Q: What does AK13 give for Cs₂CdS₂ (Ibam, #72)?
A: The calculated max. energy gap near E_F is 4.227 eV and the calculated HOMO-LUMO energy gap ΔE_HL is 4.227 eV.

Task: estimate the HSE result for In₃Al₃P₂Sb₄ (P1, #1).
Answer: calculated max. energy gap near E_F 0.580 eV and calculated HOMO-LUMO energy gap ΔE_HL 0.580 eV

Q: What does PET-OMat-S (machine-learned potential) give for Al₃InGa₄P₆Sb₂ (Pm, #6)?
A: The isotropic shear modulus μ (Hill approximation) is 37.16 GPa, the E_Hill is 93.47 GPa, the highest phonon frequency at q = 0 for the cell used in the calculation is 424.7 cm^-1, the formation energy referenced to the R3m phases of In₂Ga₂P₃Sb and Al₂Ga₂P₃Sb is 1.833 meV atom⁻¹, the VRH Poisson's ratio is 0.258 and the Vickers hardness (empirical model) is 5.611 GPa.

Q: What does optPBE-vdW give for the (110) surface of ScTiCo2 (Fm-3m) (4.3 Å film) (remark: doubtful: it includes the strain energy of another functional's geometry)?
A: The surface formation energy is 1.61 J/m^2.

Q: What does r²SCAN give for Sc substituting for Nb in Heusler NbCo2Al (Fm-3m) (1 in 8)?
A: The electronic DOS in a window of about ±0.4 eV centered on the Fermi energy is 0.315 states/eV per atom, the spin polarization around the Fermi energy is 83.90 %, the total magnetic moment per cell is 14 μ_B and the maximum atom-resolved spin moment is 1.137 μ_B.

Q: What does r²SCAN give for Mo substituting for V in NiVO4 (Imma) (1 in 6)?
A: The substitution energy E_sub is 0.68 eV.

Q: What does r²SCAN+SOC give for BaLaTe₂ (R3̄m, #166) (remark: doubtful)?
A: The electronic DOS in a window of about ±0.4 eV centered on the Fermi energy is 0.497 states/eV per atom.

Task: estimate the r²SCAN result for Pd replacing Cu (Pd_Cu) (site 3 of 3) in Y₄CoCu₃ (Pmm2, #25) (1/12 substitution).
Answer: electronic DOS in a window of about ±0.4 eV centered on the Fermi energy 0.787 states/eV per atom

Q: What does MGGAC give for Bi₂SbTe (112̄0) (R3̄m, #166) (13.8 Å thick film)?
A: The electron work function is 4.09 eV.

Task: estimate the vdW-DF3-opt2 result for Ga replacing Cd (Ga_Cd) in CdHg₂ZnS₄ (P3m1, #156) (1/4 substitution) (remark: doubtful: it includes the strain energy of another functional's geometry).
Answer: substitution energy E_sub 0.29 eV

Task: estimate the HSE06+D3(BJ) result for a neutral vacant Pt site (Va_Pt) (next to 2 S, 3 Se and 1 Te) in Pt₅S₂Se₆Te₂ (Cm, #8) (30 atoms/cell).
Answer: electronic DOS in a window of about ±0.4 eV centered on the Fermi energy 0.215 states/eV per atom

Task: estimate the HSE result for Fe₃As (101̄0) (P6₃/mmc, #194) (8.7 Å thick film) (remark: doubtful).
Answer: electron work function 4.59 eV